At the DFT-r2SCAN level, a (110) slab of As1 Ca1 Cu1 (space group I41md, no. 109) (4.3 Å thick layer) shows a theoretical lowest direct bandgap of 0.295 eV.
At the r²SCAN+SOC level, B_C in C1 Si11 (space group P3m1, no. 156) (1/4 substitution) shows an electronic density of states near the Fermi level (within about 0.4 eV) of 0.077 states/eV per atom.
According to rSCAN, Mg3 Zr1 (space group P63/mmc, no. 194) has an electronic density of states near the Fermi level (within about 0.4 eV) of 0.599 states/eV per atom.
At the optPBE-vdW level, In2 Sr1 Y3 (space group Pmc21, no. 26) shows an electronic density of states near the Fermi level (within about 0.4 eV) of 0.893 states/eV per atom.